Computed values

crystal, case, method, electronic DOS in a window of about ±0.2 eV centered on the Fermi energy [states/eV per atom]
D019 Ni₃Sn, +0.8% isotropic strain within the (0001) plane, LDA+SOC, 0.604